DFT results

Q: What does HISS give for the (1 1 0) orthorhombic AlYC surface in Cmcm, no. 63 (16.2 Å thick film)?
A: The work function is 3.21 eV.

Task: estimate the HSE06 result for a (110)-oriented film of Cu2RhMg3 (thickness of about 9 Å, with substitution of the outermost Mg by Zn).
Answer: work function 4.32 eV

Q: What does PBEsol give for a (001)-oriented film of Al2NiPd6 (~12 Å slab cut parallel to {110} of the tetragonal parent structure, with Mg occupying the outermost Al sites)?
A: The work function is 4.53 eV.

Task: estimate the HSEsol result for the (0 0 1) tetragonal NiIrMo2Ge2 surface in P-4m2, no. 115 (18.9 Å thick film).
Answer: work function 4.22 eV

Task: estimate the MS1 result for a (010) film of Zr2O (about 8 Å thick, with Hf for the outermost Zr).
Answer: work function 3.89 eV

Q: What does PBEsol give for the (1 1 0) tetragonal Sc4Y surface in I4/m, no. 87 (15.5 Å thick film)?
A: The work function is 3.10 eV.

Task: estimate the r2SCAN+SOC result for the (11-20) hexagonal InNbTaC surface in P-6m2, no. 187 (4.7 Å thick film).
Answer: work function 3.79 eV

Q: What does SOGGA give for the (11-20) rhombohedral AuPt2Ru surface in R-3m, no. 166 (6.9 Å thick film)?
A: The work function is 5.00 eV.